When C8 Si4 Ta1 Zr3 (space group P1) is calculated with r2SCAN, the mean bond length at the Zr site for 5-fold coordination is 2.264 Å.

We ran HSE06+D3 on silver replacing lithium in H3 I1 Li1 N1 (space group P21) (on 1 of 12 sublattice sites) and found that its calculated widest gap in the density of states around E_F is 4.775 eV and its calculated energy separation between the highest filled and lowest empty states is 4.775 eV.

We ran r2SCAN on Al4 As1 In1 P2 Sb2 (space group Imm2) and found that its calculated energy band gap is 1.08 eV.

When Ca1 Ir3 Rh1 Sr1 (space group R3m) is calculated with OFR2, the volume per atom is 18.1 Å^3/atom.

When KHfCl3 (space group P63/mmc) is calculated with PBEsol, the volume per atom is 25.1 Å^3/atom.

We ran r2SCAN+SOC on aluminum replacing gallium in Ba2 Ga4 Pt5 (space group Fmmm) (on 1 of 12 sublattice sites) (remark: doubtful: it includes the strain energy of another functional's geometry) and found that its ΔE_sub is -0.34 eV.

We ran r2SCAN on silver replacing palladium in Au1 Pd1 Rh1 Zr1 (space group Pmmm) (on 1 of 8 sublattice sites) and found that its lattice parameter along the a axis is 3.854 Å, its unit-cell edge length b is 4.001 Å, its unit-cell edge length c is 4.250 Å, its mean distance between the dopant and its 12 nearest neighbours is 2.877 Å and its volumetric strain based on volume per atom is 0.644 %.

We ran PBEsol on Cr1 Hf2 Si2 (space group P4/mbm) and found that its min. optical phonon freq. at Γ (imag. as negative) is 42.94 cm-1.

When gold replacing platinum (site 2 of 3) in Mo1 Pt5 V4 (space group P4/mmm) (with 10% gold) is calculated with PBEsol, the density of states within about 0.4 eV of the Fermi energy is 0.829 states/eV per atom.

When Ca1 Ga2 Ni2 (space group P4/nmm) is calculated with r2SCAN, the formation energy per atom is -0.45 eV per atom.

We ran HSE06 on a neutral Fe vacancy (site 1 of 2) in Tl2Fe3S4 (space group C2/m) (36-atom cell, from the pure elements) (remark: doubtful: it includes the strain energy of another functional's geometry) and found that its energy of formation is -20.49 eV.

We ran r2SCAN+D3(BJ)-ATM+SOC on a neutral Ba vacancy (site 1 of 2) in Ba3ScHf2O9 (space group P-3m1) (30-atom cell, from the pure elements) and found that its energy of formation is 10.41 eV.

When the (11-20) facet of Al2 In1 (space group P-3m1) (4.5-Å-thick slab) is calculated with PBEsol, the electron work function is 4.24 eV.

We ran PET-OMat-S (machine-learned potential) on Co1 Ge4 Ir3 Ta4 (space group Pm) and found that its volume per atom is 15.4 Å^3/atom.

We ran r2SCAN on neutral interstitial oxygen in O6 Ru1 Te1 Tl1 (space group P312) (27 atoms/cell) and found that its density of states within about 0.4 eV of the Fermi energy is 0.236 states/eV per atom, its spin polarization near the Fermi level is -27.47 %, its total magnetic moment per cell is 3.573 μ_B and its highest spin magnetic moment among all atomic sites is 1.532 μ_B.

We ran PBEsol on the (110) facet of Cl6 Fe1 Fr2 Na1 (space group Fm-3m) (7.3-Å-thick slab) and found that its calculated energy band gap is 0.77 eV.

When the (100) facet of Ge1 Si2 Sn1 (space group P2/m) (6.7-Å-thick slab passivated with hydrogen) is calculated with PBEsol, the ionisation energy is 4.28 eV.

We ran r2SCAN on a neutral mercury vacancy (next to 3 S and 1 Se) in Hg3 S2 Se1 (space group Cm) (36 atoms/cell) and found that its calculated energy separation between the highest filled and lowest empty states is 0.000 eV.

We ran PBEsol on the (100) facet of Cu5 Pd1 (space group Cmmm) (7.3-Å-thick slab) and found that its calculated energy band gap is 0.00 eV.

When a neutral phosphorus vacancy in Fr1 Na2 P1 (space group Pmmn) (32 atoms/cell) is calculated with r2SCAN, the average outward relaxation of the first-neighbor shell around the defect is 0.102 Å and the greatest distance moved by any host atom is 0.169 Å.

When a neutral boron vacancy (next to 3 N) in B5 N3 P2 (space group Imm2) (70 atoms/cell) is calculated with r2SCAN, the calculated widest gap in the density of states around E_F is 0.297 eV and the calculated energy separation between the highest filled and lowest empty states is 0.000 eV.

We ran HSE12s on D0c Pt3Al and found that its density of states within about 0.4 eV of the Fermi energy is 0.400 states/eV per atom.

We ran MACE-MPA-0 (machine-learned potential) on Ba6 Pd2 Zn1 (space group P-31m) (remark: without LO-TO splitting) and found that its top zone-centre optical mode is 95 cm-1.

We ran r2SCAN+rVV10+SOC on Pt substituting for Cu (site 1 of 2) in NiCu6Zn (space group P4/mmm) (1 in 24) (remark: doubtful: it includes the strain energy of another functional's geometry) and found that its ΔE_sub is -0.54 eV.

When Ba3SrMg2S4Br4 (space group Amm2) is calculated with r2SCAN, the formation energy per atom is -2.27 eV per atom.

When the (110) surface of CdSn3Se4 (space group P4/mmm) (8.8 Å film) is calculated with PBEsol, the γ_surf is 0.29 J m⁻².

When Zn5Hg3Se4Te4 (space group Cm) is calculated with PET-OMAD-S+D3(BJ) (machine-learned potential), the formation energy per atom is -0.28 eV per atom.

When the (010) facet of Ge1 Nb2 Ni2 Si1 (space group Pmc21) (7.1-Å-thick slab) is calculated with HSE06 (remark: doubtful: it includes the strain energy of another functional's geometry), the γ_surf is 2.56 J m⁻².

When C1 S3 Sc4 (space group Cmmm) is calculated with r2SCAN, the D_calc is 3.618 g/cm^3, the mean NN distance is 2.441 Å, the lattice parameter along the a axis is 7.285 Å, the unit-cell edge length b is 10.20 Å, the unit-cell edge length c is 3.557 Å and the mean bond length at the S site for 6-fold coordination is 2.623 Å.

We ran r2SCAN+SOC on Ga2 In1 Rh1 Sc4 (space group R-3m) and found that its density of states within about 0.2 eV of the Fermi energy is 0.450 states/eV per atom.

When chlorine replacing sulfur (next to 3 Mg and 1 Zn) in Mg1 S3 Zn2 (space group P63mc) (with 16.7% chlorine) is calculated with HSE06 (remark: doubtful: the moment doesn't fit the electron count, so bands are partly filled on this k-mesh), the calculated widest gap in the density of states around E_F is 1.103 eV, the calculated energy separation between the highest filled and lowest empty states is 0.000 eV, the total magnetic moment per cell is 0.556 μ_B and the highest spin magnetic moment among all atomic sites is 0.060 μ_B.

We ran r2SCAN on the (110) facet of Hf1 N3 Y2 (space group I4/mmm) (9.5-Å-thick slab) and found that its γ_surf is 1.15 J m⁻².